First-principles data

- LuAu4 [I4/mmm]: PBEsol stiffness matrix element C33 184.4 GPa, stiffness matrix element C44 43.44 GPa, Poisson's ratio (Voigt–Reuss–Hill average) 0.390, longitudinal sound speed in the polycrystalline material 3.268 km s⁻¹, speed of sound (shear waves, polycrystal) 1.386 km s⁻¹, Debye temperature from elastic constants 173.9 K
- Ir2 Zn1 Zr1 [P4/mmm]: HSE06 stiffness matrix element C33 302.1 GPa, stiffness matrix element C44 105.7 GPa, Poisson's ratio (Voigt–Reuss–Hill average) 0.324, longitudinal sound speed in the polycrystalline material 4.825 km s⁻¹, speed of sound (shear waves, polycrystal) 2.462 km s⁻¹, Debye temperature from elastic constants 329.9 K
- Ba1 Ge3 Mg4 [P4/mmm]: PBEsol stiffness matrix element C33 92.70 GPa, stiffness matrix element C44 43.80 GPa, Poisson's ratio (Voigt–Reuss–Hill average) 0.188, longitudinal sound speed in the polycrystalline material 5.046 km s⁻¹, speed of sound (shear waves, polycrystal) 3.129 km s⁻¹, Debye temperature from elastic constants 361.0 K
- Zn5S2Se2Te [I-4m2]: PBEsol stiffness matrix element C33 87.98 GPa, stiffness matrix element C44 39.20 GPa, Poisson's ratio (Voigt–Reuss–Hill average) 0.307, longitudinal sound speed in the polycrystalline material 4.551 km s⁻¹, speed of sound (shear waves, polycrystal) 2.401 km s⁻¹, Debye temperature from elastic constants 284.9 K